Computed values

- Pt$_2$Se$_6$V [P$\bar{3}$m1], using the VPt$_2$S$_6$ cell parameters: TM net moment 0.14 μB/atom
- HgSe$_7$Zn$_6$ [R3m]: HSE density 5.669 g/cm³, mean distance to the nearest neighbour 2.478 Å, lattice constant a 4.071 Å, lattice constant c 70.15 Å, mean distance from the Se site to its 4 nearest neighbours 2.499 Å